compound; space group; case; method; lowest optical phonon at the zone centre (negative if imaginary) [cm⁻¹]
Ga2InP2Sb; Imm2, #44; uniaxially strained by -2.25% along [010], zero transverse strain; HSE06; 51.65